{"compound": "YScInN3", "space_group": "P-3m1", "system": "P-3m1 order with 0% unlike pairs", "method": "DFT-PBE", "E_form [eV atom⁻¹]": -1.08}
{"compound": "Ir2GaSb", "space_group": "P-6m2", "method": "DFT-PBE", "E_form [eV atom⁻¹]": -0.23}
{"compound": "ordered Hf0.2Zr0.8Se2", "space_group": "R-3m, No. 166", "method": "DFT-PBE", "E_form [eV atom⁻¹]": -1.01}
{"compound": "TaSiC2", "space_group": "P63mc, No. 186", "method": "DFT-PBE", "E_form [eV atom⁻¹]": 0.08}
{"compound": "CrMoN2", "space_group": "Pmm2, No. 25", "method": "SevenNet-0 (machine-learned potential)", "E_form [eV atom⁻¹]": -0.41}
{"compound": "In2Ga2N3As", "space_group": "P3m1", "method": "optB88-vdW", "remark": "doubtful: it includes the strain energy of another functional's geometry", "E_form [eV atom⁻¹]": -0.19}
{"compound": "SiGe", "space_group": "Cm", "method": "SevenNet-0 (machine-learned potential)", "E_form [eV atom⁻¹]": -0.01}
{"compound": "Ru2PtCuAl2", "space_group": "P-4m2", "method": "MACE-MPA-0 (machine-learned potential)", "E_form [eV atom⁻¹]": 0.17}
{"compound": "ordered Na0.5Li0.5Cl0.5Br0.5", "space_group": "R3m, No. 160", "method": "PBE+D3(BJ)", "remark": "doubtful: it includes the strain energy of another functional's geometry", "E_form [eV atom⁻¹]": -1.85}
{"compound": "GaSc3N4", "space_group": "P4/mmm", "method": "PET-OMat-S (machine-learned potential)", "E_form [eV atom⁻¹]": -1.45}
{"compound": "Cu2CoCrO4", "space_group": "C2/m, No. 12", "method": "PBE+U", "E_form [eV atom⁻¹]": -1.30}
{"compound": "Pt3Zn3Sb2", "space_group": "Pmm2, No. 25", "method": "PET-OMAD-S (machine-learned potential)", "E_form [eV atom⁻¹]": -0.17}